First-principles data

[r²SCAN+rVV10] Ru (0001), bare, reaction HfCp(OMe)3 → C8H13HfO3* + H* (by C-H scission; HfCp(OMe)3 = (cyclopentadienyl)trimethoxohafnium) at a full inhibitor layer of acetylacetone (enol) (bound by Hacac → C5H7O2* + ½ H2; 2.5 per nm²), 1.57 nm² cell (remark: the inhibitors move aside, over an unknown barrier): net Bader charge of the reacting Ru atom at the TS = 0.10 e, net Bader charge of the reacting C atom at the TS = -0.28 e, net Bader charge of the reacting H atom at the TS = 0.00 e